Simulation summary

Q: What does G0W0@ωB97X-D3(BJ)//ωB97X-D3(BJ) give for gaseous SbHCl (name: chlorohydridoantimony) (remark: not checked against measurements)?
A: The BE of occupied level 7 (levels counted from the highest, degeneracies grouped) is 17.7 eV, the BE of occupied level 8 (levels counted from the highest, degeneracies grouped) is 18.5 eV and the BE of occupied level 9 (levels counted from the highest, degeneracies grouped) is 24.9 eV.

Task: estimate the r2SCAN+rVV10 result for Y-W co-doped Pbcn HfO2 (12.5 cat.% Y, 6.25 cat.% W) (no applied stress, one SQS realization with cell contents Hf26Y4W2O64).
Answer: O effective coordination number 2.7 and average bond length lav of O 2.067 Å

Task: estimate the PBEsol on r2SCAN geometries result for dissolved Sn in NiSi2 (Fm-3m) (rich limits set by the pure elements or spontaneous vacancies, ignoring other compounds) (remark: the same calculation in r2SCAN missed its lab check; this route is in doubt).
Answer: activation energy for Si-vacancy-mediated diffusion at equilibrium under Ni-rich conditions, referenced to the most stable site 0.91 eV and equilibrium activation energy for diffusion by the Si vacancy mechanism, relative to its most stable site (Si-rich limit) 1.58 eV

Q: What does DFT-LDA give for tetragonal (P42/nmc) Hf0.75Zr0.25O2 with Ti on 3.12% of the cation sites (stress-free, one quasi-random Hf23Zr8TiO64 cell) (remark: not checked against measurements)?
A: The average ion-clamped dielectric constant ε∞ is 5.37.

Q: What does r2SCAN+rVV10 give for the F_Sb defect in Al4Sb3As (P-43m, no. 215) (chemically ordered alloy)?
A: The nearest-neighbour F–Al distance, charge state 0 is 1.88 Å, the F dopant offset from the lattice site at q = 0 is 1.40 Å, the nearest-neighbour F–Al distance, charge state -2 is 1.79 Å and the F dopant offset from the lattice site at q = -2 is 1.36 Å.

Task: estimate the RPBE on rescaled r2SCAN geometries result for cleavage through a sheet of interstitial H in the (111) plane of Ir (Fm-3m) (7.82 H per nm² or 1 per 2 primitive cells of the plane, neutral cell, cut between atomic planes 2.22 Å apart) (remark: not checked against measurements).
Answer: W_sep(with H) − W_sep(pure) per H atom for rigid cleavage -1.23 eV, ideal cleavage strength (rigid separation, estimated at the opening where the r2SCAN stress peaks) 26.9 GPa and relative change in peak traction compared with the pure crystal, estimated at the r2SCAN peak opening -27.9 %

Task: estimate the r2SCAN+rVV10 result for S-covered Rh(100) at a coverage of 3.5 S atoms/nm², starting from the clean surface (1.15 nm² supercell) (remark: its electronic state is in doubt).
Answer: mean net atomic charge (Bader) of added S with 4 Rh neighbours -0.37 e and mean S-Rh bond length for added S bonded to 4 Rh 2.323 Å

Task: estimate the PBEsol ΔSCF on HSE06 geometries result for a Si atom (bonded to 4 Si at 2.30 to 2.48 Å; 3.5 Å from the defect's centre; 2.6 Å into the Si from the interface) at an N dangling bond (backed by two Si) with added H (charge +2; 0.1 Å into the amorphous Si3N4 from the interface) in a stack of Si(001) with an overlayer of Si3N4 (remark: atoms' shifts narrowly missed their lab check; one small model of the interface; includes a wider rearrangement of the stack; the frozen core made Si's shifts 12% too large in test molecules).
Answer: ΔBE (Si 2p, same atom, with defect minus without) 0.53 eV, ΔEB^initial(Si 2p) vs. the same atom without the defect 0.80 eV and ΔEB^final(Si 2p), screening term only, vs. the same atom without the defect -0.27 eV

Q: What does RPBE//rev-vdW-DF2 give for the reaction MoCl4* + H* → MoCl3* + HCl* on Si-terminated Mo3Si(110) precovered with 14.8 H per nm² (1.35 nm² cell) (remark: the layer rearranges into a higher form than its reference, and a lower one may exist; the clean surface's value is doubtful; the barrier may be too low, as DFT didn't follow the whole path; only an estimate, as no saddle converged)?
A: The ΔETS relative to the clean surface (gas-phase reference for both) is 1.68 eV.

Q: What does GGA-PBEsol give for polar o-HfO2 co-doped on the cation sublattice with Mg (3.12%) and Ta (6.25%) (stress-free, one Hf29Ta2MgO64 SQS, homogeneous ferroelectric reversal, oxygen shifting across the cation planes via the Pbcm phase) (remark: not checked against measurements)?
A: The polarization reversal barrier is 164.9 meV per formula unit, the relative energy of the reversed state (initial state = 0, dopants not redistributed) is -1.1 meV per formula unit and the half the switched polarization along c is 68.4 μC/cm2.

Task: estimate the PBEsol on HSE06 geometries result for the Ca_Al-Ca_Al complex in wurtzite aluminium nitride (+1 charge state, S = 3/2, symmetry close to C1) (remark: the ground state is unsure).
Answer: total spin population on the Al atoms 0.04 electrons, total spin population on the Ca atoms 0.14 electrons and total spin population on the N atoms 2.81 electrons

Task: estimate the GGA-PBEsol result for the band of the O-H stretch of hydrogen-bonded OH bonded to Si (one mode per cell) at the reacting site before the step O-MoCl4* + BEt3 → O-MoEtCl3* + BEt2Cl (earlier: MoCl5 binds at O-H and loses Cl as HCl) on (101) surface of α-cristobalite SiO2 with 4.9 Q³ silanols/nm² (1.6 nm² surface cell) (remark: not checked against measurements).
Answer: infrared intensity I⊥ (per cell, field perpendicular to the surface plane) 97 km/mol

Task: estimate the HSE06 hybrid DFT result for the C_As-V_As complex in zinc-blende gallium monoarsenide (F-43m, no. 216) (charge -1, spin 1/2, about C1 symmetry, nucleus: Ga with 3 As at 2.48 to 2.49 Å, with the most spin) (remark: this charge is never the stable one; the isotropic part lacks core polarization).
Answer: gallium-69 contact hyperfine constant 2012 MHz and ⁶⁹Ga anisotropic hyperfine parameter b (A∥ = a + 2b) 69.3 MHz

Q: What does r2SCAN meta-GGA give for Sn on C's site next to interstitial H in C (Fd-3m) (charge +1, nearly C3v symmetry, local vibrational mode: the highest of 2, mainly a stretch of C-H)?
A: The anharmonic fundamental wavenumber without mode coupling is 3082 cm^-1, the anharmonic first-overtone frequency is 5890 cm^-1, the anharmonically corrected fundamental band position after H-to-D exchange is 2311 cm^-1, the ν(H)/ν(D) (anharmonic) is 1.334 and the anharmonic frequency shift relative to the harmonic value is -7.3 %.

Q: What does r2SCAN meta-GGA give for an interface-adjacent O interstitial in the Al2O3/Al0.25Ga0.75N(0001) heterostructure (5.4 Å into the Al0.25Ga0.75N from interface 2, the N face, (000-1), of Al0.25Ga0.75N against Al2O3, bonded to 2 Al + 2 Ga at charge +2, bonded to 2 Al + 1 N at charge 0) (remark: one site in one model; includes a wider rearrangement of the stack; the defect moves or rebonds away from this site; the same calculation in HSE06 missed its lab check)?
A: The effective electron correlation energy, U_eff, of the defect in charge state +1 is -0.21 eV.

Q: What does LAK on r2SCAN geometries give for an O atom (bonded to 4 In; 2.75 Å from the defect) at an O vacancy holding two H (charge +2; as one H on metal and a hydroxyl; the missing O was bonded to 3 In and 1 Zn; nearest metals In at 2.1 Å, In at 2.3 Å, Zn at 2.3 Å, In at 2.6 Å and Ga at 3.3 Å) in non-crystalline In–Ga–Zn oxide with [In]:[Ga]:[Zn] = 4:1:1 (remark: such values missed their lab check; a learned potential made the glass)?
A: The electric quadrupole coupling constant C_Q of the O-17 nucleus is 2.20 MHz.